We ran PBE on W2ReO9 (Cmmm) (-0.75% uniaxial strain along [100]) and found that its first-shell Re bond distance (max.) is 1.910 angstrom and its strain averaged over the two transverse directions is 0.258 %.
We ran PBEsol on triclinic ReSb4 (P-1, triclinic) and found that its first-shell Re bond distance (max.) is 2.725 angstrom.
We ran PBE on orthorhombic YRe2SiC (Cmcm, orthorhombic) (biaxially strained by +1% in the (001) plane) and found that its first-shell Re bond distance (max.) is 1.950 angstrom and its strain perpendicular to the (001) plane is -0.976 %.
We ran r2SCAN+D3(BJ) on WMo2ReS8 (Pmm2) (+3% uniaxial strain along [100]) and found that its first-shell Re bond distance (max.) is 2.397 angstrom and its strain averaged over the two transverse directions is -0.714 %.